First-principles data

We ran MS-PBEl on the (101) surface of W6Mo in I4/mmm (9.4 Å film) and found that its near-Fermi-level density of states (DOS, window half-width ≈ 0.2 eV) is 0.758 states/eV per atom.
When a neutral vacancy on the S sublattice (VS) (site 1 of 6) in SnTaHfS6 in #156 (supercell of 36 atoms) is calculated with rVV10, the near-Fermi-level density of states (DOS, window half-width ≈ 0.4 eV) is 0.387 states/eV per atom.